Computed values

Interstitial Ta in Al7BN8 (Cm) (an ordered alloy) was studied in DD-RSH-CAM (remark: the guest may have taken a host atom's site), where its shortest Ta–N separation, defect charge +3 equals 1.96 Å and its shortest Ta–N separation, defect charge +2 equals 2.05 Å.